With DFT-PBEsol, we obtain for Ga2Rh [Fm-3m] a density of electronic states g(E) within roughly 0.2 eV on either side of the Fermi level of 0.479 states/eV per atom, an average Fermi velocity of 8.342 10⁵ m/s, a G_VRH of 23.86 GPa, an E_VRH of 67.58 GPa, a C11 of 157.6 GPa and a C12 of 123.0 GPa.